* CuSbSnS4 [Imma]: MGGAC density of states within about 0.4 eV of the Fermi level 0.182 states/eV per atom
* Ag5 In2 Sn2 (010) surface [P-1, No. 2], slab thickness = 10.1 Å: optPBE-vdW work function 4.21 eV
* In3S4 [I41/amd], Fe substituting for In (4-fold site), 1 in 12: MACE-MPA-0 (machine-learned potential) substitution energy 0.08 eV
* Ag4 Al1 Au1 (010) surface [Cmmm, No. 65], slab thickness = 12.5 Å: DFT-PBEsol (remark: doubtful) work function 4.45 eV